diamond cubic Si, pair made of substitutional antimony and substitutional carbon, charge 0, spin 1/2, about C3v symmetry, nucleus: Si with 4 Si at 2.35 to 2.37 Å, 5.63 Å from the atom with the most spin, mean of 3 alike | DD-PBE0 on HSE06 geometries | site spin magnetisation (Voronoi-cell integration): 0.011 electrons